tetragonal Rb₃PtO₂ in P4₂/mnm
functional: PBE
mean atomic volume: 26.4 A^3/atom

orthorhombic Ti₂SiGe in Pmmm
functional: LDA
DOS within ~0.4 eV of E_F: 0.677 states/eV per atom

rhombohedral Sc₂InGaO₆ in R3, neutral Ga vacancy, 40-atom cell
functional: PBEsol
average nearest-neighbor outward relaxation at the defect site: 0.237 Å
largest displacement magnitude among host-lattice atoms: 0.326 Å

trigonal TiPtSe₄ in P3̄m1, neutral Se vacancy (next to 3 Ti), 24-atom cell
functional: PBEsol
DOS within ~0.4 eV of E_F: 0.457 states/eV per atom

orthorhombic SrZn₂Si₂(010) surface in Imm2, 4.4 Å film
functional: PBE
mean nearest-neighbour distance: 2.623 Å
height difference between the highest and lowest nuclei in the film: 2.737 Å
minimum interatomic distance: 2.385 Å

LaAl₃, film with its surfaces parallel to the (0001) planes, about 9 Å thick
functional: PBE+D3(BJ)
work function: 3.25 eV

orthorhombic CrOCl in Pmmn
functional: LDA+U
highest spin magnetic moment among all atomic sites: 2.947 μ_B

trigonal Pt₈S₄SbSe₁₁ in P3m1
functional: PBE+D3(BJ)
DOS within ~0.4 eV of E_F: 0.263 states/eV per atom

β-Si₃N₄ in P6₃/m, O dopant on a N site (site 1 of 2), 6.25% O
functional: PBEsol+D3
remark: doubtful
total magnetization of the cell: 0.095 μ_B
highest spin magnetic moment among all atomic sites: 0.018 μ_B

trigonal SbBN₂ in P3m1, C dopant on a N site (site 4 of 4), 1 in 16
functional: rev-vdW-DF2
lattice constant a: 2.871 Å
c-axis length: 14.83 Å
avg. dopant–NN distance (3 neighbors): 1.697 Å
volume change per atom: -0.606 %

InAlO3 in R32, Sn substituting for In, 1 in 8
functional: optB88-vdW
remark: doubtful: it includes the strain energy of another functional's geometry
substitution energy: 1.50 eV

ZnGeN2 in R3m, (11-20) surface, 4.8 Å film
functional: PBE
electron affinity χ: 5.01 eV